First-principles data

## K2AuH2 in I4/mmm
r²SCAN results
intrinsic resistivity at 300 K: 55.3 micro-ohm cm

## tetragonal ThTcSi in P4/nmm, tetragonal
PBEsol results
intrinsic resistivity at 300 K: 43.7 micro-ohm cm

## orthorhombic ScTi₂N₂ in Immm, orthorhombic
r²SCAN results
intrinsic resistivity at 300 K: 26.7 micro-ohm cm

## hexagonal Hf₂ZrN in P6₃/mmc, hexagonal
PBEsol results
intrinsic resistivity at 300 K: 133.7 micro-ohm cm

## cubic HfAl₂ in Fd-3m, cubic
PBEsol results
intrinsic resistivity at 300 K: 28.0 micro-ohm cm

## MoTc2Al in Fm-3m
r²SCAN results
intrinsic resistivity at 300 K: 18.0 micro-ohm cm

## tetragonal BaAg₂Ge₂ in I4/mmm, tetragonal
PBEsol results
intrinsic resistivity at 300 K: 15.0 micro-ohm cm

## hexagonal NaPd₃Sn₂ in P6mm, hexagonal
r²SCAN results
intrinsic resistivity at 300 K: 33.6 micro-ohm cm

## hexagonal NiH in P6₃/mmc, hexagonal
r²SCAN results
intrinsic resistivity at 300 K: 5.6 micro-ohm cm

## Ni3N in P6322
PBEsol results
intrinsic resistivity at 300 K: 26.1 micro-ohm cm
observed: Ni3N (hexagonal, P6322): resistivity = 75 μΩ cm

## L12 HoAl₃
r²SCAN results
intrinsic resistivity at 300 K: 7.6 micro-ohm cm

## hexagonal NiAuSn₂ in P6₃/mmc, hexagonal
r²SCAN results
intrinsic resistivity at 300 K: 14.5 micro-ohm cm

## B32 LiZn
PBEsol results
intrinsic resistivity at 300 K: 7.2 micro-ohm cm

## tetragonal ThZn₂Al₂ in I4/mmm, tetragonal
r²SCAN results
intrinsic resistivity at 300 K: 21.4 micro-ohm cm

## cubic HfWTc₂ in Fm-3m, cubic
r²SCAN results
intrinsic resistivity at 300 K: 10.1 micro-ohm cm

## LiZr2GaAl4 in P4/mmm
PBEsol results
intrinsic resistivity at 300 K: 9.2 micro-ohm cm